First-principles data

[DFT (PBEsol)] Cd5B3O9Cl [Cm]: a-axis length = 8.176 Å, unit-cell parameter b = 15.99 Å, c-axis length = 3.481 Å